the gas-phase dissociative electron attachment e⁻ + IrF2Cl2 → IrF2Cl + Cl⁻; CCSD(T)//ωB97X-D3(BJ) (remark: not checked against measurements); thermodynamic threshold (T = 0 K) -1.06 eV
electron-impact cracking of Ir(PF3)3 gas to Ir(PF3)2⁺ + PF3 + 2e⁻; ωB97M-V//ωB97X-D3(BJ) (remark: not checked against measurements); thermodynamic threshold (T = 0 K) 9.38 eV
dissociative ionization of gaseous Pb(OH)3 by electron impact to give Pb(OH)2 + OH⁺ + 2 e⁻; CCSD(T)//ωB97X-D3(BJ) (remark: not checked against measurements); thermodynamic threshold (T = 0 K) 13.77 eV
the gas-phase dissociative electron attachment e⁻ + NbFCl → NbF + Cl⁻; B2GP-PLYP-D3(BJ)//ωB97X-D3(BJ) (remark: not checked against measurements); thermodynamic threshold (T = 0 K) 1.70 eV
gas-phase dissociative electron attachment e⁻ + RuCpCl(CO)2 → RuCl(CO)2 + Cp⁻; B2GP-PLYP-D3(BJ)//ωB97X-D3(BJ) (remark: not checked against measurements); thermodynamic threshold (T = 0 K) 1.93 eV
the gas-phase dissociative ionization e⁻ + CF3I → CF2I⁺ + F + 2 e⁻; PBE0-D3(BJ)//ωB97X-D3(BJ); thermodynamic threshold (T = 0 K) 13.13 eV
the gas-phase dissociative electron attachment e⁻ + TaCl4(OtBu) → TaCl4⁻ + OtBu; ωB97M-V//ωB97X-D3(BJ) (remark: not checked against measurements; a ground state's spin is unsure); thermodynamic threshold (T = 0 K) 2.29 eV
gas-phase ion-pair formation e⁻ + TiCpMe3 → TiMe3⁺ + Cp⁻ + e⁻; r2SCAN-D4//ωB97X-D3(BJ) (remark: not checked against measurements); thermodynamic threshold (T = 0 K) 8.81 eV
fragmentation of an isolated LaCl3(AsH3) molecule into LaCl3⁻ and AsH3 upon electron attachment; CCSD(T)//ωB97X-D3(BJ) (remark: not checked against measurements); thermodynamic threshold (T = 0 K) -0.94 eV
reaction MoH2F(g) + e⁻ → MoH2⁻(g) + F(g); r2SCAN-D4//ωB97X-D3(BJ) (remark: not checked against measurements); thermodynamic threshold (T = 0 K) 4.28 eV
GaF + I⁻ channel of DEA to gaseous GaFI; r2SCAN-D4//ωB97X-D3(BJ) (remark: not checked against measurements); thermodynamic threshold (T = 0 K) -2.02 eV
process ZnCl(NiPr2)(g) + e⁻ → Zn(NiPr2)(g) + Cl⁺(g) + 2e⁻; ωB97M-V//ωB97X-D3(BJ) (remark: not checked against measurements); thermodynamic threshold (T = 0 K) 17.69 eV
gas-phase dissociative ionization e⁻ + SnCl2(NMe2)2 → SnCl2(NMe2) + NMe2⁺ + 2 e⁻; B2GP-PLYP-D3(BJ)//ωB97X-D3(BJ) (remark: not checked against measurements; a ground state's spin is unsure; the ion is taken intact, though it has a lower isomer); thermodynamic threshold (T = 0 K) 10.98 eV
gas-phase dissociative ionization e⁻ + BH3(SMe2) → BH2(SMe2) + H⁺ + 2 e⁻; PBE0-D3(BJ)//ωB97X-D3(BJ) (remark: not checked against measurements); thermodynamic threshold (T = 0 K) 17.48 eV
gas-phase dissociative ionization e⁻ + Hhfac → hfac + H⁺ + 2 e⁻, parent molecule: hexafluoroacetylacetone (enol), hfac: the neutral radical of the hexafluoroacetylacetonato ligand; B2GP-PLYP-D3(BJ)//ωB97X-D3(BJ) (remark: this method's mean absolute error is over its lab check's limit); thermodynamic threshold (T = 0 K) 17.83 eV
FeF(CO)3 + F⁻ channel of DEA to gaseous FeF2(CO)3; r2SCAN-D4//ωB97X-D3(BJ) (remark: not checked against measurements; a ground state's spin is unsure); thermodynamic threshold (T = 0 K) 0.00 eV
reaction CF3Cl(g) + e⁻ → CF3⁻(g) + Cl(g); PBE0-D3(BJ)//ωB97X-D3(BJ) (remark: not checked against measurements); thermodynamic threshold (T = 0 K) 2.12 eV
gas-phase dissociative ionization e⁻ + CoMe(CO)4 → Co(CO)4⁺ + CH3 + 2 e⁻; PBE0-D3(BJ)//ωB97X-D3(BJ) (remark: not checked against measurements; the double hybrid and the other functionals disagree; a ground state's spin is unsure); thermodynamic threshold (T = 0 K) 8.97 eV
gas-phase ion-pair formation e⁻ + SnMe(NMe2) → SnMe⁺ + NMe2⁻ + e⁻; B2GP-PLYP-D3(BJ)//ωB97X-D3(BJ) (remark: not checked against measurements); thermodynamic threshold (T = 0 K) 9.05 eV
FeCl(CO)⁺ + Cl + 2e⁻ channel in electron ionization of gaseous FeCl2(CO); B2GP-PLYP-D3(BJ)//ωB97X-D3(BJ) (remark: not checked against measurements); thermodynamic threshold (T = 0 K) 11.66 eV
reaction HfCl(NH2)(g) + e⁻ → Hf(NH2)⁺(g) + Cl⁻(g) + e⁻; CCSD(T)//ωB97X-D3(BJ) (remark: not checked against measurements; the spin-orbit correction may lower a closed shell slightly too much); thermodynamic threshold (T = 0 K) 8.03 eV
the gas-phase ion-pair formation e⁻ + Ta(O)H(OiPr)2 → TaH(OiPr)2⁺ + O⁻ + e⁻; PBE0-D3(BJ)//ωB97X-D3(BJ) (remark: not checked against measurements); thermodynamic threshold (T = 0 K) 12.76 eV
process SeOBr2(g) + e⁻ → SeBr2(g) + O⁺(g) + 2e⁻; CCSD(T)//ωB97X-D3(BJ) (remark: not checked against measurements); thermodynamic threshold (T = 0 K) 17.04 eV
the gas-phase ion-pair formation e⁻ + Rh(allyl)(CO) → Rh(CO)⁻ + allyl⁺ + e⁻; CCSD(T)//ωB97X-D3(BJ) (remark: not checked against measurements); thermodynamic threshold (T = 0 K) 9.69 eV
the gas-phase dissociative electron attachment e⁻ + SiCl3(NCO) → SiCl2(NCO)⁻ + Cl; PBE0-D3(BJ)//ωB97X-D3(BJ) (remark: not checked against measurements); thermodynamic threshold (T = 0 K) 1.86 eV
the gas-phase dissociative ionization e⁻ + Cu(NMe2)2 → Cu(NMe2)⁺ + NMe2 + 2 e⁻; B2GP-PLYP-D3(BJ)//ωB97X-D3(BJ) (remark: not checked against measurements; a structure keeps a stray imaginary mode); thermodynamic threshold (T = 0 K) 8.65 eV
reaction RuCl2Br2(g) + e⁻ → RuCl2Br⁺(g) + Br⁻(g) + e⁻; PBE0-D3(BJ)//ωB97X-D3(BJ) (remark: not checked against measurements; a ground state's spin is unsure); thermodynamic threshold (T = 0 K) 8.05 eV
CHF2CF2OCHCF3⁺ + H + 2e⁻ channel in electron ionization of gaseous CF3CH2OCF2CHF2, parent molecule: 1,1,2,2-tetrafluoroethyl 2,2,2-trifluoroethyl ether; ωB97M-V//ωB97X-D3(BJ); thermodynamic threshold (T = 0 K) 12.54 eV
the gas-phase dissociative ionization e⁻ + InMe2(NC4H8) → InMe(NC4H8)⁺ + CH3 + 2 e⁻, ligand: pyrrolidino; PBE0-D3(BJ)//ωB97X-D3(BJ) (remark: not checked against measurements); thermodynamic threshold (T = 0 K) 8.63 eV
gas-phase EI fragmentation Sc(OH) + e⁻ → [OH]⁺ + Sc + 2e⁻; r2SCAN-D4//ωB97X-D3(BJ) (remark: not checked against measurements); thermodynamic threshold (T = 0 K) 18.12 eV
the gas-phase dissociative ionization e⁻ + La(iPr-fmd)2 → La(iPr-fmd) + iPr-fmd⁺ (rearranged) + 2 e⁻, iPr-fmd: N,N'-diisopropylformamidinato; ωB97M-V//ωB97X-D3(BJ) (remark: not checked against measurements; a ground state's spin is unsure); thermodynamic threshold (T = 0 K) 10.28 eV
electron-impact cracking of CoCl2(NH3) gas to CoCl2⁺ + NH3 + 2e⁻; PBE0-D3(BJ)//ωB97X-D3(BJ) (remark: not checked against measurements); thermodynamic threshold (T = 0 K) 11.51 eV